DFT results

Task: estimate the r²SCAN+rVV10 result for the tetragonal Ca4Sb2O(001)/orthorhombic calcium chloride (010) interface, lattice match 4.
Answer: work of interfacial separation 0.425 J m-2, closest atomic contact across the interface 2.68 Å and interface dipole -0.345 eV

Q: What does r²SCAN+rVV10 give for Pnma La2TiO5(001) on Fdd2 Sr3As4(010)?
A: The work of interfacial separation is 1.03 J m-2, the closest atomic contact across the interface is 1.86 Å and the interface dipole is -1.04 eV.

Task: estimate the r²SCAN+rVV10 result for the tetragonal molybdenum dioxide (101)/hexagonal close-packed osmium(0001) interface.
Answer: work of interfacial separation 3.70 J m-2 and closest atomic contact across the interface 2.04 Å

Task: estimate the r²SCAN+rVV10 result for the α-BaCu2Se2(101)/rhombohedral GST124(0001) interface.
Answer: work of interfacial separation 0.399 J m-2 and closest atomic contact across the interface 2.66 Å

Task: estimate the r²SCAN+rVV10 result for Pnma LaScO3(001) on I-42d CuInSe2(110).
Answer: work of interfacial separation 1.16 J m-2, closest atomic contact across the interface 1.93 Å and interface dipole -1.16 eV

Task: estimate the r²SCAN+rVV10 result for the hexagonal niobium diselenide (0001)/tetragonal diplatinum silicide (101) interface.
Answer: work of interfacial separation 1.09 J m-2, closest atomic contact across the interface 2.58 Å and contact potential difference 0.750 eV

Task: estimate the r²SCAN+rVV10 result for Pnma PdGe(011) on P63/mmc Mg(0001).
Answer: work of interfacial separation 1.73 J m-2, closest atomic contact across the interface 2.54 Å and contact potential difference 0.827 eV

Task: estimate the r²SCAN+rVV10 result for the B2 thorium monotelluride (110)/hexagonal molybdenum phosphide (10-11) interface, lattice match 2.
Answer: work of interfacial separation 2.69 J m-2, closest atomic contact across the interface 2.85 Å and contact potential difference -1.76 eV